Computed values

Formula  Case  Method  Remark  Result
Ta–O bond-breaking step in the wet etching of Ta2O5 (modeled by the TaO(OH)2-OTaO(OH)2 cluster) by aqueous HO2⁻ with retention of the etchant's O–O bond  3 further explicit waters, etchant at 1 mol/L, a path on which the metal first binds the new group  ωB97M-V/C-PCM//B3LYP-D4  this method missed its lab check; the metal has fewer neighbors than in many solids, so may react far more easily than its film; the metal may hold too few waters; ωB97M-V's barriers on metals are below measured ones; forms with a further bridge, which can be much lower, were left out  ΔG‡(25 °C, largest rise from reactants or any earlier minimum) 80.4 kJ mol⁻¹; log10 of the pseudo-first-order Eyring rate constant per bond in s⁻¹ at 25 °C and 1 mol/L etchant -1.3
ZnO(10-10) (wurtzite, clean surface)  F atom (in C5HF6O2; bonded to C; one of 6 alike) of reacted hexafluoroacetylacetone (enol) (split into C5HF6O2 (on Zn) and H (on O)), coverage 0.75 per nm²  PBEsol ΔSCF on r²SCAN+rVV10 geometries  not checked against measurements; other products may be lower  F 1s chemical shift relative to F bonded to C in gas-phase Hhfac, mean over 6 alike atoms -1.54 eV
reaction Si2Cl6* → 2 SiCl3* on Si-terminated tetragonal MoSi2(112) precovered with 2.4 (CH3)3CN per nm²  1.65 nm² cell  r²SCAN+rVV10//rev-vdW-DF2  the same calculation in rev-vdW-DF2 missed its lab check on clean surfaces' barriers; the clean surface's value is doubtful; only an estimate, as no saddle converged; the clean surface's cell may differ in width; it binds differently on the clean surface  ΔETS relative to the clean surface (gas-phase reference for both) 1.35 eV
Si(111) slab bearing a single chemisorbed OH on every top-layer atom  band of the O-H stretch of weakly hydrogen-bonded OH bonded to Si (one mode per cell) at the reacting site after the step O-H* + MoO2Cl2 → O-MoO2Cl* + HCl, 1.2 nm² cell  r²SCAN+rVV10  an idealized termination; the product may have lower forms  average interatomic distance in the bonds that stretch 0.965 angstrom; Cartesian IFC between the bonded atoms in the bond direction 48.1 eV/Å²; H···O H-bond distance 2.27 angstrom
α-cristobalite SiO2(101) at a hydroxyl coverage of 4.9 nm⁻² (one OH per silanol Si)  reaction O-AlMeCl* + N2O → O-AlCl(OMe)* + N2 (oxidant's insertion; following O-H* + AlMe2Cl → O-AlMeCl* + CH4; the grafted Al is bonded to one O and one OH of the surface), 1.63 nm² cell  transition-state theory on r²SCAN+rVV10  not checked against measurements  decadic logarithm of the unimolecular rate constant (s⁻¹) for reaction of the adsorbed complex at 300 °C -2.2; decadic logarithm of the unimolecular rate constant (s⁻¹) for reaction of the adsorbed complex at 400 °C 0.0
the reaction Al(CH3)F2* → AlF2* + CH3* on Al-terminated D023-ZrAl3(110)  -  RPBE//rev-vdW-DF2  -  activation barrier relative to the adsorbed reactant 0.44 eV; TS energy vs. gas-phase reactant -0.92 eV
cubic yttrium oxide  Al(Y)–Hf(Y), in its lowest form at each charge  DFT (r2SCAN)  not checked against measurements  (+1/0) donor level above the valence band 4.24 eV; pressure coefficient of ε(+1/0) − EV 16 meV/GPa; d(EC − ET)/dp, +1/0 level 11 meV/GPa
(-111) face of monoclinic-phase HfO2 hydroxylated to 2.3 terminal and 2.3 bridging OH nm⁻² with 2.3 coadsorbed H2O nm⁻²  surface Hf atom (bonded to 6 O, and to Cl of the adsorbate; 2.4 Å below the adsorbate-free surface's top heavy atom) beside reacted HCl (split into Cl (on Hf) and H (on O)), coverage 0.76 per nm²  r²SCAN on r²SCAN+rVV10 geometries  other products may be lower  Bader charge on Hf in the ground state 2.62 e; Bader charge on Hf in the core-hole state, including the charge of the hole 2.75 e